Crystal, Symmetry, Functional, Result
Co2VGa, Fm-3m, r²SCAN, density 8.47 g/cm³; energy above competing phases -101 meV/atom; cohesive energy 4.56 eV/atom; states at Fermi level 0.28 per eV per atom
MgGeN2 (magnesium germanium nitride), I-42d, r²SCAN, bulk modulus 164 GPa
La3Ga5SiO14 (langasite), P3, r2SCANh, "electronic permittivity 3.56; lowest optical vibration at Γ 62 cm⁻¹; highest vibration at Γ, with the longitudinal shift 998 cm⁻¹"
hafnium tin carbide MAX phase, P6_3/mmc, "r2SCAN, with independent particles", film's extinction coefficient k at 365 nm 2.51; film's refractive index n at 365 nm 2.51
Bi2ZnK4, R-3m, r2SCAN+rVV10, shear modulus 5 GPa; Young's modulus 14 GPa
ordered InSb0.75P0.25, I-42m, HSE06, calculated least direct gap 0.45 eV; density 5.48 g/cm³; energy above competing phases 25 meV/atom
InBe2SbN4, Pmn2_1, r²SCAN, lattice thermal conductivity along a at 300 K by the Boltzmann equation in r2SCAN 12.24 W/(m K); lattice thermal conductivity along b at 300 K by the Boltzmann equation in r2SCAN 9.85 W/(m K); lattice thermal conductivity along c at 300 K by the Boltzmann equation in r2SCAN 13.36 W/(m K); free path beyond which half of the heat is carried at 300 K by the Boltzmann equation in r2SCAN 90.0 nm; mean lattice thermal conductivity with one isotope of each element at 300 K by the Boltzmann equation in r2SCAN 11.90 W/(m K); share of the heat-carrying phonons' scattering that is by four-phonon collisions at 300 K by the Boltzmann equation in r2SCAN 3.6 %
CaNiSn3, I4mm, r²SCAN, volume 24 Å³/atom
CdBeSe2, Pna21, "r2SCAN with independent particles and HSE06's gap, where absorption reaches 1 per μm", photon energy at which absorption reaches 1 per μm 2.89 eV
Rb2PaF7, C2/c, r²SCAN, density 5.35 g/cm³; energy above competing phases -20 meV/atom; cohesive energy 5.17 eV/atom
ordered Cd0.25Zn0.75Se, P-43m, r²SCAN, lattice thermal conductivity in its best direction at 300 K by the Boltzmann equation in r2SCAN 8.34 W/(m K)
MgRa2O3, Immm, r2SCAN+rVV10, magnetic moment 0.0 μB/atom